ordered Sn0.5Ge0.5S(010) slab (Pmc2_1, no. 26) by HSE06, with the vacuum from r²SCAN+rVV10 => IP (HSE06) 4.75 eV, depth of the HSE06 conduction band edge below the vacuum level at the most stable surface 3.40 eV
CaIrP (Pnma, no. 62) by r²SCAN => net magnetic moment μ 0.0 Bohr magnetons per atom
Cd2V2O7 (Fd-3m) by HSE => calculated Eg (direct) 2.73 eV
Rh6TlSb4 (P-6m2) by r²SCAN => mean atomic volume 18 Å^3/atom